{"formula": "Al2Ru3B2", "sg": "Cmmm, No. 65", "xc": "TM", "average DOS within approximately ±0.2 eV of the Fermi level [states/eV per atom]": 0.393}
{"formula": "Ag2TaHf5", "sg": "P-4m2, No. 115", "case": "uniaxial strain ε = +1.2% along [001]", "xc": "GGA-PBEsol", "average DOS within approximately ±0.2 eV of the Fermi level [states/eV per atom]": 0.920, "E_strained − E_unstrained [meV atom⁻¹]": 2.052, "stress along the uniaxial loading direction (positive for tension) [GPa]": 2.811}
{"formula": "WSi4C5", "sg": "P3m1", "xc": "rSCAN", "average DOS within approximately ±0.2 eV of the Fermi level [states/eV per atom]": 0.158}
{"formula": "Al5Zn3Sr2", "sg": "P-4m2, No. 115", "xc": "HSE", "remark": "doubtful", "average DOS within approximately ±0.2 eV of the Fermi level [states/eV per atom]": 0.303}
{"formula": "ordered Hf0.8Zr0.2Co", "sg": "P4/mmm, No. 123", "xc": "optB88-vdW", "remark": "doubtful", "average DOS within approximately ±0.2 eV of the Fermi level [states/eV per atom]": 1.073, "spin polarization ratio near the Fermi energy [%]": -13.64}
{"formula": "titanium diselenide (TiSe2)", "sg": "P6_3mc, No. 186", "case": "(0001)-plane biaxial strain: -1.6%", "xc": "HSE06+D3(BJ)", "average DOS within approximately ±0.2 eV of the Fermi level [states/eV per atom]": 0.175}
{"formula": "Y3Ir2AgIn3", "sg": "P-62m", "case": "at 4 GPa", "xc": "DFT-LDA", "average DOS within approximately ±0.2 eV of the Fermi level [states/eV per atom]": 0.643}
{"formula": "NiCo5Fe2", "sg": "I4/mmm, No. 139", "case": "uniaxial strain ε = -3% along [001]", "xc": "DFT-LDA", "average DOS within approximately ±0.2 eV of the Fermi level [states/eV per atom]": 1.325, "spin polarization ratio near the Fermi energy [%]": -15.59, "largest on-site spin moment [Bohr magnetons]": 2.300, "magnetocrystalline anisotropy K per atom (K > 0 for an easy axis) [meV atom⁻¹]": -0.040, "magneto-crystalline anisotropy energy (MAE) per volume (positive values favour an easy axis) [MJ/m³]": -0.628, "local orbital moment on the most magnetic species [Bohr magnetons]": 0.049}
{"formula": "BiTiBa2Se6", "sg": "R-3, No. 148", "case": "fixed Sr2TiBiSe6 cell", "xc": "r²SCAN", "remark": "doubtful: the average over energy may be far from the value at the Fermi level itself, and can even change the other way", "average DOS within approximately ±0.2 eV of the Fermi level [states/eV per atom]": 0.587}
{"formula": "Cu3Pt2Ir", "sg": "Pmmm, No. 47", "case": "fixed CoPt2Cu3 cell", "xc": "HSE12s", "average DOS within approximately ±0.2 eV of the Fermi level [states/eV per atom]": 0.435}
{"formula": "CuAlCo5", "sg": "I4mm, No. 107", "case": "(001)-plane biaxial strain: +1.6%", "xc": "HSE", "remark": "doubtful: the cell isn't fully relaxed", "average DOS within approximately ±0.2 eV of the Fermi level [states/eV per atom]": 0.286, "spin polarization ratio near the Fermi energy [%]": -12.75, "largest on-site spin moment [Bohr magnetons]": 2.227, "E_strained − E_unstrained [meV atom⁻¹]": 40.62, "mean in-plane stress σ∥ (positive = tensile) [GPa]": -5.835}
{"formula": "Pt4CuAl3", "sg": "P2/m", "xc": "optB86b-vdW", "average DOS within approximately ±0.2 eV of the Fermi level [states/eV per atom]": 0.320}
{"formula": "Sn2Os", "sg": "I4/mcm, No. 140", "case": "uniaxial strain ε = +1.5% along [100]", "xc": "GGA-PBEsol", "average DOS within approximately ±0.2 eV of the Fermi level [states/eV per atom]": 0.833, "E_strained − E_unstrained [meV atom⁻¹]": 2.727, "stress along the uniaxial loading direction (positive for tension) [GPa]": 2.676}
{"formula": "Ta2SnS4Se2", "sg": "P3m1", "case": "+2.4% biaxial strain in the (0001) plane, other dimensions held", "xc": "r2SCAN+D3(BJ)", "average DOS within approximately ±0.2 eV of the Fermi level [states/eV per atom]": 0.685, "E_strained − E_unstrained [meV atom⁻¹]": 16.29, "mean in-plane stress σ∥ (positive = tensile) [GPa]": 4.873}
{"formula": "Mo2VTi2", "sg": "R-3m, No. 166", "case": "under 4 GPa pressure", "xc": "r²SCAN", "average DOS within approximately ±0.2 eV of the Fermi level [states/eV per atom]": 1.212}
{"formula": "TiRh2Ge", "sg": "Fm-3m, No. 225", "xc": "r²SCAN", "average DOS within approximately ±0.2 eV of the Fermi level [states/eV per atom]": 1.220, "average band velocity magnitude at EF [10⁵ m/s]": 1.820}
{"formula": "CrSc3N", "sg": "Pm-3m, No. 221", "xc": "LDA+SOC", "remark": "not the ground state", "average DOS within approximately ±0.2 eV of the Fermi level [states/eV per atom]": 1.397, "largest on-site spin moment [Bohr magnetons]": 3.333}
{"formula": "WTl2F6", "sg": "P-3m1, No. 164", "case": "fixed Tl2CrF6 cell", "xc": "DFT-LDA", "average DOS within approximately ±0.2 eV of the Fermi level [states/eV per atom]": 1.608}
{"formula": "Sn2CdMgO4", "sg": "Cmmm, No. 65", "xc": "vdW-DF-cx", "average DOS within approximately ±0.2 eV of the Fermi level [states/eV per atom]": 0.184}
{"formula": "TiCo4Si3", "sg": "I4/mmm", "case": "at 9 GPa", "xc": "GGA-PBEsol", "average DOS within approximately ±0.2 eV of the Fermi level [states/eV per atom]": 0.575, "spin polarization ratio near the Fermi energy [%]": 16.42, "largest on-site spin moment [Bohr magnetons]": 0.372}
{"formula": "Hf4S", "sg": "Pm-3m", "xc": "GGA-PBEsol", "average DOS within approximately ±0.2 eV of the Fermi level [states/eV per atom]": 0.713, "GH [GPa]": 75.93, "Young's modulus E in the Hill approximation [GPa]": 192.1, "elastic tensor component C11 [GPa]": 298.0, "elastic tensor component C12 [GPa]": 55.63, "elastic tensor component C44 [GPa]": 55.00}
{"formula": "Nb3ScC2P2", "sg": "P3m1, No. 156", "xc": "r²SCAN", "average DOS within approximately ±0.2 eV of the Fermi level [states/eV per atom]": 0.222}
{"formula": "Li3Ge", "sg": "Fm-3m", "xc": "HSE", "average DOS within approximately ±0.2 eV of the Fermi level [states/eV per atom]": 0.278, "average band velocity magnitude at EF [10⁵ m/s]": 8.964}
{"formula": "ZnMgSSe", "sg": "P2/m, No. 10", "xc": "DFT-LDA", "average DOS within approximately ±0.2 eV of the Fermi level [states/eV per atom]": 0.206}
{"formula": "eta-Sn4Au", "sg": "Ccce, No. 68", "case": "uniaxial strain ε = +3% along [010]", "xc": "PBEsol+D3(BJ)", "average DOS within approximately ±0.2 eV of the Fermi level [states/eV per atom]": 0.458}
{"formula": "Sn2Pt3NiLa4", "sg": "Cm, No. 8", "case": "(010)-plane biaxial strain: +2%", "xc": "WC", "average DOS within approximately ±0.2 eV of the Fermi level [states/eV per atom]": 0.665}
{"formula": "Al4NiCaGe2", "sg": "R-3m, No. 166", "xc": "r²SCAN", "average DOS within approximately ±0.2 eV of the Fermi level [states/eV per atom]": 0.357}
{"formula": "Au3NiCa4", "sg": "Pmm2, No. 25", "case": "fixed Ca4NiCu3 cell", "xc": "GGA-PBEsol", "average DOS within approximately ±0.2 eV of the Fermi level [states/eV per atom]": 0.458}
{"formula": "Mo2W4NbTa", "sg": "P-4m2, No. 115", "xc": "GGA-PBEsol", "average DOS within approximately ±0.2 eV of the Fermi level [states/eV per atom]": 0.408}
{"formula": "PtP", "sg": "R-3m, No. 166", "case": "(0001) plane strained biaxially by -4.5%, remaining dimensions unchanged", "xc": "TASK", "average DOS within approximately ±0.2 eV of the Fermi level [states/eV per atom]": 0.493, "average band velocity magnitude at EF [10⁵ m/s]": 6.108}
{"formula": "CuFr2Br5", "sg": "P4/mmm, No. 123", "xc": "mBEEF", "average DOS within approximately ±0.2 eV of the Fermi level [states/eV per atom]": 0.476}
{"formula": "WNi8", "sg": "I4/mmm", "xc": "r2SCAN+rVV10", "average DOS within approximately ±0.2 eV of the Fermi level [states/eV per atom]": 1.168}